Simulation summary

Crystal, Case, Method, Remark, Result
Si(100)-(2×1) with the dangling bond of each dimer atom saturated by H, "band of the symmetric Al-C stretch of CH3 bonded to Al (mixed with the rock of CH3 bonded to Al; one mode per cell) at the reacting site after the step Si-H* + AlMe3 → Si-AlMe2* + CH4, 1.2 nm² cell", rev-vdW-DF2, not checked against measurements; the product may have lower forms, "infrared intensity I_⊥ (per cell, field perpendicular to the surface plane) 11 km/mol"
(101) surface of α-cristobalite SiO2 with 4.9 Q³ silanols/nm², "band of the bend of OH bonded to Hf (mixed with the torsion of OH bonded to Si; Hf-O stretch of OH bonded to Hf; one mode per cell) at the reacting site after the step Hf-O-H* + ZrCl4 → Hf-O-ZrCl3* + HCl (earlier: HfCl4 binds at O-H and loses Cl as HCl, then H2O replaces the grafted group's Cl with OH, releasing HCl (three times)), 1.6 nm² cell", r2SCAN+rVV10, not checked against measurements; the product may have lower forms, "infrared intensity I_⊥ (per cell, field perpendicular to the surface plane) 9.1 km/mol"
β-Si3N4(0001) surface terminated with 6.0 NH2 and 6.0 NH per nm², "band of the rock of NH2 bonded to Si (2 modes per cell) at the reacting site before the step N-H* + SiMe2(NMe2)2 → N-SiMe2(NMe2)* + HNMe2, 1.5 nm² cell", PBEsol, "not checked against measurements; less sure, as it couples to atoms that were held; rough, from few k-points", "absolute IR intensity A per cell (E ∥ surface, both directions summed) 300 km/mol"